DFT (r2SCAN) gives Sr$_{2}$Pt$_{4}$SnAs$_{3}$ (strontium platinum tin arsenide) (space group P$\bar{4}$m2, No. 115) a C$_{abs}$/V of a small sphere in water (400–700 nm) of 24 μm²/μm³ and a C$_{abs}$/V of a small sphere in water (700–1350 nm) of 7.4 μm²/μm³.

r2SCAN+rVV10 gives Ba$_{2}$AuBi$_{3}$ intermetallic (space group Pmm2, No. 25) a C$_{abs}$/V of a small sphere in water (400–700 nm) of 14 μm²/μm³ and a C$_{abs}$/V of a small sphere in water (700–1350 nm) of 7.2 μm²/μm³.

DFT (r2SCAN) gives Y$_{3}$PtAg$_{2}$ intermetallic (space group P$\bar{3}$m1, No. 164) a C$_{abs}$/V of a small sphere in water (400–700 nm) of 33 μm²/μm³ and a C$_{abs}$/V of a small sphere in water (700–1350 nm) of 5.9 μm²/μm³.

DFT (r2SCAN) gives NaPtIn$_{5}$ intermetallic (space group P4/mmm, No. 123) a C$_{abs}$/V of a small sphere in water (400–700 nm) of 13 μm²/μm³ and a C$_{abs}$/V of a small sphere in water (700–1350 nm) of 3.0 μm²/μm³.

DFT (r2SCAN) predicts that Ba$_{2}$SrAl$_{2}$Ge$_{2}$ (barium strontium aluminum germanide) (space group Immm, No. 71) has a C$_{abs}$/V of a small sphere in water (400–700 nm) of 13 μm²/μm³ and a C$_{abs}$/V of a small sphere in water (700–1350 nm) of 4.3 μm²/μm³.

DFT (r2SCAN) predicts that Sc2SiSe (space group Cmcm) has a C$_{abs}$/V of a small sphere in water (400–700 nm) of 16 μm²/μm³ and a C$_{abs}$/V of a small sphere in water (700–1350 nm) of 7.8 μm²/μm³.

DFT (r2SCAN) predicts that LaMg$_{3}$In$_{2}$ intermetallic (space group Immm, No. 71) has a C$_{abs}$/V of a small sphere in water (400–700 nm) of 14 μm²/μm³ and a C$_{abs}$/V of a small sphere in water (700–1350 nm) of 3.4 μm²/μm³.

DFT (r2SCAN) predicts that VWMo intermetallic (space group Cm, No. 8) has a C$_{abs}$/V of a small sphere in water (400–700 nm) of 10 μm²/μm³ and a C$_{abs}$/V of a small sphere in water (700–1350 nm) of 3.9 μm²/μm³.

DFT (r2SCAN) predicts that MgRh$_{2}$Cu intermetallic (space group P4/mmm, No. 123) has a C$_{abs}$/V of a small sphere in water (400–700 nm) of 18 μm²/μm³ and a C$_{abs}$/V of a small sphere in water (700–1350 nm) of 4.1 μm²/μm³.

r2SCAN+rVV10 gives BaCu2BiSb (space group P4/nmm) a C$_{abs}$/V of a small sphere in water (400–700 nm) of 14 μm²/μm³ and a C$_{abs}$/V of a small sphere in water (700–1350 nm) of 9.3 μm²/μm³.

DFT (r2SCAN) gives MnPt$_{5}$ intermetallic (space group Cmmm, No. 65) a C$_{abs}$/V of a small sphere in water (400–700 nm) of 13 μm²/μm³ and a C$_{abs}$/V of a small sphere in water (700–1350 nm) of 3.0 μm²/μm³.

DFT (r2SCAN) predicts that Sr$_{2}$Mg$_{2}$Cu intermetallic (space group C2/c, No. 15) has a C$_{abs}$/V of a small sphere in water (400–700 nm) of 37 μm²/μm³ and a C$_{abs}$/V of a small sphere in water (700–1350 nm) of 4.8 μm²/μm³.

DFT (r2SCAN) gives BaPdIn$_{3}$ intermetallic (space group I4mm, No. 107) a C$_{abs}$/V of a small sphere in water (400–700 nm) of 25 μm²/μm³ and a C$_{abs}$/V of a small sphere in water (700–1350 nm) of 4.3 μm²/μm³.

DFT (r2SCAN) gives Sr$_{2}$Rh$_{2}$P (strontium rhodium phosphide) (space group C2/c, No. 15) a C$_{abs}$/V of a small sphere in water (400–700 nm) of 19 μm²/μm³ and a C$_{abs}$/V of a small sphere in water (700–1350 nm) of 3.9 μm²/μm³.

DFT (r2SCAN) gives CaMg$_{2}$Pd intermetallic (space group Cmcm, No. 63) a C$_{abs}$/V of a small sphere in water (400–700 nm) of 34 μm²/μm³ and a C$_{abs}$/V of a small sphere in water (700–1350 nm) of 3.1 μm²/μm³.

DFT (r2SCAN) predicts that La$_{2}$Pt$_{4}$InAl$_{3}$ intermetallic (space group P$\bar{4}$m2, No. 115) has a C$_{abs}$/V of a small sphere in water (400–700 nm) of 26 μm²/μm³ and a C$_{abs}$/V of a small sphere in water (700–1350 nm) of 5.7 μm²/μm³.